Calculated properties

1. indium(I) iodide, (001)-oriented slab, around 12 angstroms thick, outermost indium swapped out for potassium: RPBE+D3 theoretical minimum direct band gap 2.144 eV
2. 211 MAX phase vanadium aluminum carbide: DFT-PBE mean atomic volume 12.0 Å³ per atom
3. diiron boride (I4/mcm, #140), V(B)^{×}, 24-atom host supercell: DFT-r2SCAN mean density of states in a window of roughly ±0.4 eV centred on EF 0.568 states/eV per atom, spin polarisation of the electronic states near the Fermi level -35.37 %, net spin magnetic moment per cell 35.94 μ_B, highest spin magnetic moment among all atomic sites 2.449 μ_B
4. indium phosphide, (110)-oriented slab, around 8 angstroms thick, outermost phosphorus swapped out for antimony: DFT-HSE06 ionization energy 4.67 eV
5. molybdenum trioxide (P4/nmm, #129): DFT-r2SCAN C44 42.49 GPa, isotropic Poisson ratio (VRH) 0.221, longitudinal sound velocity vl (polycrystalline) 6.955 km s⁻¹, vt (polycrystal) 4.165 km s⁻¹, Debye characteristic temperature from elastic data 566.4 K [experiment: MoO3 (Pnma): Debye temperature = 340 K (calorimetric, specific heat)]
6. Sn2GeSeTe2 (P3m1): revTPSS (remark: doubtful: the gap is so narrow that the bands may be inverted) hole effective mass mh* harmonically averaged over directions 0.149 m₀
7. (10-10)-oriented delafossite RhCuO2 surface, 5.3 Å slab: SCAN electron work function 5.06 eV
8. CoPd (P4/mmm): SevenNet-0 (machine-learned potential) mixing enthalpy (reference states: Pd and Co, both in space group Fm-3m) 76.16 meV atom⁻¹
9. (10-11)-oriented Cu4Pt surface (R-3m, #166), 6.8 Å slab: revPBE electron work function 4.51 eV
10. ZrSSe (P3m1, #156), ultrathin sheet, thickness of 5 layers: HSE06@PBE (remark: doubtful: the k-mesh, or the interpolation on it, may be too coarse) theoretical minimum direct band gap 2.090 eV
11. (100)-oriented ordered SnS0.5Se0.5 surface (Pmn21, #31), 8.2 Å slab: SCAN theoretical band gap Eg 1.14 eV
12. orthorhombic GeS (Pnma), sheet, 4 layers: rev-vdW-DF2 average distance from each atom to its closest neighbor 2.443 angstrom, thickness t measured between outermost atomic centres 18.39 angstrom, average spacing between adjacent layers 5.258 angstrom
13. TaTiSi4 (F222, #22): DFT-PBEsol mean atomic volume 14.0 Å³ per atom
14. HgCaCs2F6 (Fm-3m, #225): PW91 hole effective mass mh* harmonically averaged over directions 1.642 m₀, G_VRH 22.11 GPa, polycrystalline Young's modulus (Hill) 58.17 GPa, maximum zone-centre phonon frequency ω_max of the modelled cell 446.9 1/cm, formation energy referenced to the Pm-3m phases of CsHgF3 and CsCaF3 -1.382 meV atom⁻¹
15. cadmium oxide (Fm-3m, #225): PBE+D3 (remark: doubtful) mean density of states in a window of roughly ±0.4 eV centred on EF 0.049 states/eV per atom
16. TaTi3Si4 (Pmmm), neutral Ta vacancy, 32-atom cell: DFT-PBE mean density of states in a window of roughly ±0.4 eV centred on EF 0.639 states/eV per atom
17. ordered Sc0.25In0.5Al0.25N (P-42m, #111), Cd(In), 12.5% Cd substitution: DFT-HSE06 theoretical largest eigenvalue gap in the neighborhood of the Fermi level 1.519 eV, theoretical electronic gap between occupied and empty levels 0.454 eV, net spin magnetic moment per cell 1 μ_B, highest spin magnetic moment among all atomic sites 0.159 μ_B
18. AlGa2In3N6 (Cm, #8), V(N)^{×} (next to 1 Al, 2 Ga and 1 In), 36-atom simulation cell, with respect to the elemental phases: MACE-MPA-0 (machine-learned potential) E_f 2.67 eV
19. ordered TiPtGe0.5Si0.5 (R3m, #160), V(Ge)^{×}, 24-atom simulation cell, with respect to the elemental phases: SevenNet-0 (machine-learned potential) E_f 2.09 eV
20. (110)-oriented eta-Sn4Au surface (Ccce, #68), 5.8 Å slab: DFT-PBE average distance from each atom to its closest neighbor 2.816 angstrom, height difference between the highest and lowest nuclei in the film 4.733 angstrom, minimum atomic pair distance r_min 2.793 angstrom
21. wurtzite SiGe (P63mc), (11-20) surface, 11.9 Å film, hydrogen-capped: DFT-PBEsol ionization energy 4.48 eV
22. stannite CZTS, Zn(Sn)^{×}, 32-atom host supercell: DFT-PBE (remark: doubtful: the moment doesn't fit the electron count, so bands are partly filled on this k-mesh) net spin magnetic moment per cell 0.579 μ_B, highest spin magnetic moment among all atomic sites 0.038 μ_B
23. Pb4Hf2ZrNbO12 (I4/mmm): DFT-PBE D_calc 9.102 g/cm3, average distance from each atom to its closest neighbor 2.222 angstrom, unit cell dimension a 5.866 angstrom, c lattice constant 16.56 angstrom, mean Nb–neighbor distance (6 nearest neighbors) 2.020 angstrom, mean Zr–neighbor distance (6 nearest neighbors) 2.111 angstrom
24. rutile MgF2 (P42/mnm), (001) surface, 10.7 Å film: DFT-r2SCAN conduction band minimum below the vacuum level 1.32 eV